{"compound": "anatase-phase TiO₂ in which 1 Be and 2 Sb replace Ti atoms in a cell of 16 formula units", "system": "lowest-energy configuration found, zero stress, space group P1, axes of the ideal anatase cell with a ≤ b", "method": "GGA-PBEsol", "remark": "the same calculation in r2SCAN+rVV10 missed its lab check; the cell is polar, so this may be a frozen ferroelectric's response", "soft-mode wavenumber along a [cm-1]": 90, "soft-mode frequency along the b axis [cm-1]": 253, "soft phonon frequency for polarization along c [cm-1]": 314, "Δε_soft/ε_ion along a": 0.13, "soft-mode dielectric strength normalised to the sum over all polar phonons (E ∥ b)": 0.25, "soft-mode dielectric strength normalised to the sum over all polar phonons (E ∥ c)": 0.13}
{"compound": "amorphous HfO₂/amorphous In₃GaZn₂O₈ heterostructure", "system": "Hf atom (bonded to 6 O at 1.95 to 2.42 Å; 2.2 Å from the defect's centre; 5.0 Å into the amorphous HfO2 from the other interface) at an O vacancy (charge +2; 5.5 Å into the amorphous HfO2 from the interface) in a stack", "method": "r²SCAN ΔSCF on HSE06 geometries", "remark": "atoms' shifts narrowly missed their lab check; one small model of the interface; includes a wider rearrangement of the stack; atoms move off their sites; the frozen core made Hf's shifts 21% too large in test molecules", "XPS binding-energy shift of Hf 4f from the same atom's defect-free value [eV]": 0.63}
{"compound": "ZrHfO₄", "space_group": "Pc", "system": "Ti-F pair (Ti_Hf–F_O), polar orthorhombic phase, Hf and Zr in alternate (001) planes, charge 0, spin 1/2, on the O site with 2 Hf and 1 Zr at a mean 2.11 Å, about C1 symmetry, nucleus: Hf with 7 O at 2.02 to 2.29 Å, 3.72 Å from the atom with the most spin", "method": "r²SCAN on HSE06 geometries", "remark": "hardly checked against measurements for such a metal; the isotropic part lacks core polarization", "A_iso(¹⁷⁷Hf) [MHz]": -1.26, "¹⁷⁷Hf anisotropic hyperfine parameter b (A∥ = a + 2b) [MHz]": -0.11}
{"compound": "Si₂H₆* → 2SiH₃* step on Si-terminated NbSi₂(101̄2) + 5.2 I/nm²", "system": "periodic surface cell of 1.53 square nanometres", "method": "harmonic transition-state theory on rev-vdW-DF2", "remark": "this method missed its lab check on clean surfaces' barriers; the surface itself rearranges; an adsorbed state may be short-lived; the layer rearranges into a higher form than its reference, and a lower one may exist; no saddle, and the path may rise further", "log₁₀ of the forward rate constant k_f (s⁻¹) at 200 °C": -6.0, "log₁₀ of the forward rate constant k_f (s⁻¹) at 300 °C": -3.2, "log₁₀ of the forward rate constant k_f (s⁻¹) at 400 °C": -1.2}
{"compound": "Ga vacancy (V_Ga) near the heterojunction of pseudomorphic Al₀.₂₅Ga₀.₇₅N with GaN(0001)", "system": "6.1 Å into the Al0.25Ga0.75N from interface 2, the N face, (000-1), of GaN against Al0.25Ga0.75N, at a site bonded to 4 N, Fermi level at the VBM of GaN, against α-Ga", "method": "HSE", "remark": "one site in one model; a hybrid's energy for a metal is a doubtful reference; not checked against measurements", "E^f (q = 0) [eV]": 7.85, "E^f (q = -1) [eV]": 9.16, "E^f (q = -2) [eV]": 10.83, "E^f (q = -3) [eV]": 12.92}
{"compound": "In interstitial in a-Cu₅₀Zr₅₀", "system": "largest interstitial voids as initial sites, relaxed, arithmetic mean over sites", "method": "RPBE on r²SCAN geometries", "remark": "not checked against measurements; a learned potential made the glass", "solution energy relative to bulk In [eV]": 0.32}
{"compound": "In₂O₃:Se (Ia-3, [Se] = 9.5×10²⁰ cm⁻³, 3.12% of In sites)", "system": "periodic supercell, dopant charge state q = 0, site next to 6 O, undoped r2SCAN cell parameters, site point group 1, SOC not included", "method": "TASK on r²SCAN geometries", "remark": "not checked against measurements; another form is close in energy, and other methods may prefer it", "Fermi level relative to the conduction band minimum of the undoped host at the same electron concentration with a jellium background [eV]": 1.119}
{"compound": "SiH₂Cl₂* → SiHCl₂* + H* on Ni/Si-terminated NiSi(111) with 8.6 preadsorbed CO per nm²", "system": "periodic surface cell of 1.16 square nanometres", "method": "harmonic transition-state theory on rev-vdW-DF2", "remark": "this method missed its lab check on clean surfaces' barriers; the surface itself rearranges; the barrier may be too high, as the path starts above the reactants' lowest state", "log₁₀ of the forward rate constant k_f (s⁻¹) at 200 °C": -2.5, "log₁₀ of the forward rate constant k_f (s⁻¹) at 300 °C": 0.0, "log₁₀ of the forward rate constant k_f (s⁻¹) at 400 °C": 1.7}
{"compound": "tetragonal PbTiO3", "space_group": "P4mm", "system": "Rh on Ti's site", "method": "DD-RSH-CAM", "remark": "a lower state may be missing", "ZPL position for hole capture by a center of charge -2 [eV]": 2.23, "lattice relaxation energy for hole capture by the -2 charge state [eV]": 1.65, "mean energy of the phonons coupled to hole capture by a centre of charge -2 [meV]": 48, "lower bound on the electron–phonon coupling strength (Huang–Rhys S) for hole capture at defect charge -2": 34.1, "classical barrier for nonradiative hole capture in charge state -2 [eV]": 0.05}
{"compound": "H₃PO₄ attack on a Si(OH)₂F-OSiH₃ cluster representing SiO₂ with Si–O bond rupture in aqueous medium", "system": "6 added explicit waters, c(etchant) = 1 mol/L, along the associative path", "method": "PBE0-D3(BJ)/SMD//B3LYP-D4", "remark": "this method missed its lab check", "Gibbs free energy barrier at 25 °C (largest rise from the reactants or any preceding minimum) [kJ/mol]": 60.8, "log10 of the Eyring rate constant per bond (s⁻¹) at 25 °C and 1 M etchant": 2.1}
{"compound": "Zn₃MgSe₄", "space_group": "P4̄3m", "system": "Mg-site Na, alloy with an ordered atomic arrangement", "method": "HSE", "Na–Se nearest-neighbour bond length for charge +1 [Å]": 2.72, "off-center distance of the Na dopant, charge state +1 [Å]": 0.57, "Na–Se nearest-neighbour bond length for charge 0 [Å]": 2.68, "off-center distance of the Na dopant, charge state 0 [Å]": 0.19, "Na–Se nearest-neighbour bond length for charge -1 [Å]": 2.67, "off-center distance of the Na dopant, charge state -1 [Å]": 0.01}
{"compound": "monoclinic HfO2", "space_group": "P21/c", "system": "C on O's site next to La on Hf's site, charge 0, at a 4-fold site of O, C1 symmetry, local vibrational mode: the highest of 2, mainly a stretch of O-C", "method": "r²SCAN", "fraction of the mode's kinetic energy localized on the defect's C atom": 0.57, "fractional contribution to the kinetic energy of the mode from one oxygen atom located 1.41 Å from the defect carbon": 0.42}
{"compound": "amorphous In-Zn mixed oxide with a molar In-to-Zn ratio of 1:3", "system": "In atom (neighbours O at 2.08, 2.10, 2.17 and 2.27 Å; H at 1.81 Å; nearest metal Zn at 3.22 Å; 1.81 Å from the defect) at an O vacancy holding two H (charge +2; as one H on metal and a hydroxyl; the missing O was bonded to 1 In and 3 Zn; nearest metals In at 1.9 Å, Zn at 2.2 Å, Zn at 2.2 Å, Zn at 2.3 Å and In at 3.3 Å)", "method": "LAK on r²SCAN geometries", "remark": "such values missed their lab check, which had only other elements; a learned potential made the glass", "¹¹⁵In NQCC (C_Q) [MHz]": -260, "quadrupolar asymmetry parameter η_Q": 0.13}
{"compound": "H-covered ZrN(100) at a coverage of 19.1 H atoms/nm², starting from the clean surface", "system": "reaction H(g) → H(surface), in-plane supercell area: 0.84 nm2", "method": "RPBE//r²SCAN+rVV10", "remark": "not checked against measurements; a rebuilt layer, which a real surface needn't reach", "integral reaction energy at this coverage, averaged from zero coverage [eV]": -2.22}
{"compound": "clean Cu₂O(111) surface", "system": "C atom (in CH3; bonded to 3 H, and to O of the surface) of reacted AlMe2(OiPr) (split into C4H10AlO (on Cu and O) and CH3 (on O)), θ = 0.81 nm⁻²", "method": "r²SCAN on r²SCAN+rVV10 geometries", "remark": "another termination may be more stable; the surface is metastable, as it has a lower form; includes a rearrangement of the slab; other products may be lower", "Bader effective charge of carbon in the ground state [e]": 0.46}
{"compound": "CH₃CH₂O on MeCp-covered Rh(111) (MeCp coverage 1.9 nm⁻²)", "system": "periodic surface cell of 1.57 square nanometres", "method": "RPBE//rev-vdW-DF2", "remark": "the same calculation in rev-vdW-DF2 missed its lab check on clean surfaces", "energy of formation from CH₄(g), H₂O(g) and H₂(g) [eV]": 2.71}